When Zn2STe (P-4m2) (+1.6% uniaxial strain along [001]) is calculated with Stillinger-Weber (force field), the total energy per atom referenced to zero strain is 1.198 meV atom⁻¹ and the applied uniaxial stress (σ > 0 for tension) is 0.977 GPa.